Computed values

According to r2SCAN+rVV10, Ba₃SrO₄ (Pm-3m) has a volume of 20.1 Å3/atom.

According to DFT (PBEsol), Zr₃SiSe (Cmcm) has an average DOS within approximately ±0.2 eV of the Fermi level of 0.584 states/eV per atom.

According to HSE06 hybrid DFT, Zn₂Sn₂PAs₃ (C2) has a calculated band gap of 0.89 eV.

According to DFT (PBEsol), Ag₂Sb₂O₇ (C2/m) (remark: without LO-TO splitting) has a maximum zone-center phonon frequency (no LO-TO splitting) of 784 cm-1.